With PBE0-1/3, we obtain for Na3Mn2BiO6 in C2/m a computed min. direct gap of 3.818 eV and a maximum spin magnetic moment on a single atom of 3.791 μ_B.